First-principles data

CaY2C6 (space group C2/m, #12), compare: mixture by PBE against the same mixture => energy in PBE above the mixture of its competing phases 86 meV per atom
Si8BAs (space group P1), compare: mixture by PBE against the same mixture => energy in PBE above the mixture of its competing phases 38 meV per atom